Compound & Method & Remark & Result \\
\hline
Co$_{0.53}$Hf$_{0.18}$Ni$_{0.17}$Fe$_{0.12}$ metallic glass & r²SCAN & a learned potential made the glass; this method failed its lab check & lattice thermal conductivity κ$_L$ at room temperature 0.62 W/(m K) \\
a-Ge-S (50 at.% S, balance Ge) & r2SCAN+rVV10 & a learned potential made the glass; this method failed its lab check; its conductivities tend to be low & Allen–Feldman (AF) thermal conductivity at room temperature 0.256 W/(m K); thermal diffusivity D at room temperature 0.160 mm²/s \\
a-Ta$_{0.63}$Ga$_{0.37}$O$_{2.13}$ & r2SCAN+rVV10 & a learned potential made the glass & Cahill-Pohl minimum thermal conductivity at room temperature 0.78 W/(m K); Cahill-Pohl lower limit to the thermal conductivity at high T 0.84 W/(m K); longitudinal speed of sound 4.07 km s⁻¹; v$_T$ 2.27 km s⁻¹ \\
Mo$_{0.72}$B$_{0.28}$ metallic glass & r²SCAN & a learned potential made the glass & phonon heat capacity C$_v$(100 K) in the harmonic approximation 0.156 J/(g K); phonon heat capacity C$_v$(150 K) in the harmonic approximation 0.214 J/(g K); phonon heat capacity C$_v$(200 K) in the harmonic approximation 0.250 J/(g K); phonon heat capacity C$_v$(250 K) in the harmonic approximation 0.275 J/(g K); phonon heat capacity C$_v$(300 K) in the harmonic approximation 0.291 J/(g K); phonon heat capacity C$_v$(400 K) in the harmonic approximation 0.312 J/(g K) \\